First-principles data

formula; theory; remark; result
a single Ta adatom on Ru(0001) under 3% of biaxial compression; transition-state theory on r²SCAN+rVV10; not checked against measurements; "rate per path of hopping in the easiest direction (25 °C) 3600 s⁻¹; rate per path of hopping in the easiest direction (100 °C) 210000 s⁻¹; rate per path of hopping in the easiest direction (250 °C) 2.1e+07 s⁻¹; rate per path of hopping in the easiest direction (400 °C) 2.8e+08 s⁻¹"
single Zn_ad on TiN(111) + 1 ML F (adlayer at the next N lattice positions); transition-state theory on r²SCAN+rVV10; "this method missed its lab check on barriers; a barrier under about 0.01 eV isn't resolved; an idealized termination; the prefactor is assumed, and may be tenfold off; only a scale, as the barrier is under 3 kT"; "rate per path of hopping in the easiest direction (25 °C) 5.7e+12 s⁻¹; rate per path of hopping in the easiest direction (100 °C) 7.3e+12 s⁻¹; rate per path of hopping in the easiest direction (250 °C) 1e+13 s⁻¹; rate per path of hopping in the easiest direction (400 °C) 1.4e+13 s⁻¹"
single O adatom on the uncovered wurtzite ZnO(10-10) surface; transition-state theory on HSE06//r²SCAN+rVV10 with r²SCAN+rVV10's prefactor; "the same calculation in r2SCAN+rVV10 missed its lab check on barriers; assumes that the spin changes freely along the path; the prefactor is assumed, and may be tenfold off"; "rate per path of hopping in the easiest direction (25 °C) 6.5 s⁻¹; rate per path of hopping in the easiest direction (100 °C) 2400 s⁻¹; rate per path of hopping in the easiest direction (250 °C) 2.1e+06 s⁻¹; rate per path of hopping in the easiest direction (400 °C) 9.3e+07 s⁻¹"
adsorbed Ta monomer on Pt(111) stretched biaxially by 1.5%; transition-state theory on r²SCAN+rVV10 with PBEsol's prefactor; "not checked against measurements; the slab's magnetism may be an artefact"; "rate per path of hopping in the easiest direction (25 °C) 2.4e+06 s⁻¹; rate per path of hopping in the easiest direction (100 °C) 4.1e+07 s⁻¹; rate per path of hopping in the easiest direction (250 °C) 1e+09 s⁻¹; rate per path of hopping in the easiest direction (400 °C) 6.3e+09 s⁻¹"
V adatom on single-layer 1T-ZrS2; transition-state theory on HSE06//r²SCAN+rVV10 with r²SCAN+rVV10's prefactor; "the same calculation in r2SCAN+rVV10 missed its lab check on barriers; the program warned about an electronic state; may depend on the cell and k-mesh; assumes that the spin changes freely along the path"; "rate per path of hopping in the easiest direction (25 °C) 7.5 s⁻¹; rate per path of hopping in the easiest direction (100 °C) 1800 s⁻¹; rate per path of hopping in the easiest direction (250 °C) 960000 s⁻¹; rate per path of hopping in the easiest direction (400 °C) 3.1e+07 s⁻¹"
adsorbed W monomer on Au(111) stretched biaxially by 3%; transition-state theory on PBEsol with r²SCAN+rVV10's prefactor; "not checked against measurements; the adatom is metastable, as it's lower once it enters or rearranges the surface"; "rate per path of hopping in the easiest direction (25 °C) 1.8e+07 s⁻¹; rate per path of hopping in the easiest direction (100 °C) 2.1e+08 s⁻¹; rate per path of hopping in the easiest direction (250 °C) 3.3e+09 s⁻¹; rate per path of hopping in the easiest direction (400 °C) 1.5e+10 s⁻¹"
isolated Y adatom on monolayer-H-covered diamond(111), one H bonded to each top C atom; transition-state theory on rev-vdW-DF2; "the same calculation in r2SCAN+rVV10 missed its lab check on barriers; the prefactor is assumed, and may be tenfold off; only a scale, as the barrier is under 3 kT"; "rate per path of hopping in the easiest direction (25 °C) 6e+12 s⁻¹; rate per path of hopping in the easiest direction (100 °C) 7.5e+12 s⁻¹; rate per path of hopping in the easiest direction (250 °C) 1.1e+13 s⁻¹; rate per path of hopping in the easiest direction (400 °C) 1.4e+13 s⁻¹"
Ag adatom on Hf(0001); transition-state theory on PBEsol; "the same calculation in r2SCAN+rVV10 missed its lab check on barriers; only a scale, as the barrier is under 3 kT"; "rate per path of hopping in the easiest direction (250 °C) 1.2e+11 s⁻¹; rate per path of hopping in the easiest direction (400 °C) 2.1e+11 s⁻¹"